ordered Sr1.5Ca0.5Li (space group No. 123)
functional: r2SCAN+D4
atomic volume: 42.3 Å3/atom

ZrWV2 (space group No. 225)
functional: LDA
atomic volume: 15.1 Å3/atom

Mg2Lu3In (space group P-3m1)
functional: MS-PBEl
atomic volume: 25.1 Å3/atom

scheelite SrWO4 (space group No. 88), uniaxial strain ε = +0.8% along [110]
functional: r2SCAN
atomic volume: 14.7 Å3/atom